Co2AlO4 in Imma, no. 74, neutral point defect V_O (next to 2 Al and 2 Co), 28-atom cell, from the pure elements by GGA-PBE -> E_form 4.66 eV
B6P5N in Cm, no. 8, neutral point defect V_B (site 2 of 4), 36-atom cell, from the pure elements by LDA (remark: doubtful: it includes the strain energy of another functional's geometry) -> E_form 3.23 eV